First-principles data

Compound  Space group  System  Theory  Remark  Work function [eV]
BaGa3Al  I4mm  (100) surface, 13.6 Å film  rev-vdW-DF2  -  3.65
ordered Ta<sub>0.8</sub>Nb<sub>0.2</sub>  #87  (001) slab, 6.6 Å film  GGA-PBEsol  -  3.90
Ga<sub>3</sub>PtMg<sub>3</sub>Ge<sub>2</sub>  #189  (10-10) slab, 5.8 Å film  GGA-PBEsol  doubtful  4.20
Pd<sub>5</sub>Te  #12  (010) slab, 4.0 Å film  GGA-PBEsol  -  4.72